DFT results

## H_i in a-In-Ga-Zn-O (In:Ga:Zn = 2:1:3), 162-atom supercell, sample 3
HISS + transition-state theory with r²SCAN prefactors results
remark: a learned potential made the glass; the activation energy is too high, to judge by measurements
defect diffusivity at 100 °C in charge state +1, as log10(D in cm²/s): -20.0
defect diffusivity at 200 °C in charge state +1, as log10(D in cm²/s): -16.1
defect diffusivity at 300 °C in charge state +1, as log10(D in cm²/s): -13.5
defect diffusivity at 400 °C in charge state +1, as log10(D in cm²/s): -11.6

## H at an interstitial site in amorphous Ga-Zn oxide (Ga:Zn = 2:1 at. ratio), 168-atom supercell, sample 4
HISS + transition-state theory with r²SCAN prefactors results
remark: a learned potential made the glass; the activation energy is too high, to judge by measurements
defect diffusivity at 100 °C in charge state +1, as log10(D in cm²/s): -22.1
defect diffusivity at 200 °C in charge state +1, as log10(D in cm²/s): -17.6
defect diffusivity at 300 °C in charge state +1, as log10(D in cm²/s): -14.6
defect diffusivity at 400 °C in charge state +1, as log10(D in cm²/s): -12.5

## H_i in a-In-Ga-Zn-O (In:Ga:Zn = 1:3:6), 154-atom supercell, sample 2
HSE06 + transition-state theory with r²SCAN prefactors results
remark: a learned potential made the glass; the activation energy is too high, to judge by measurements
defect diffusivity at 100 °C in charge state +1, as log10(D in cm²/s): -18.1
defect diffusivity at 200 °C in charge state +1, as log10(D in cm²/s): -14.4
defect diffusivity at 300 °C in charge state +1, as log10(D in cm²/s): -12.0
defect diffusivity at 400 °C in charge state +1, as log10(D in cm²/s): -10.3

## O vacancy in low-density a-InGaZnO$_4$ (density 5.24 g/cm³), 168-atom supercell, sample 8
HISS + transition-state theory with r²SCAN prefactors results
remark: a learned potential made the glass; not checked against measurements
defect diffusivity at 100 °C in charge state +2, as log10(D in cm²/s): -25.9
defect diffusivity at 200 °C in charge state +2, as log10(D in cm²/s): -20.6
defect diffusivity at 300 °C in charge state +2, as log10(D in cm²/s): -17.2
defect diffusivity at 400 °C in charge state +2, as log10(D in cm²/s): -14.8